Within MGGAC, the (10-10) surface of ReB2-type RuB2 (space group P63/mmc) (5.0 Å film) (remark: doubtful) is found to have a mean density of states in a window of roughly ±0.2 eV centred on EF of 0.280 states/eV per atom. Within DFT (PBEsol), the (110) face of ZnCuRhHf (space group #216) (film thickness 4.4 Å) is found to have a mean density of states in a window of roughly ±0.2 eV centred on EF of 0.860 states/eV per atom. The (010) face of Ga3PtRu2 (space group #65) (film thickness 12.7 Å) was studied in DFT (r2SCAN), where its mean density of states in a window of roughly ±0.2 eV centred on EF equals 0.387 states/eV per atom. The (11-20) surface of BaLaNi2As2 (space group P-3m1) (8.2 Å film) was studied in hybrid DFT (HSE06), where its mean density of states in a window of roughly ±0.2 eV centred on EF equals 0.514 states/eV per atom.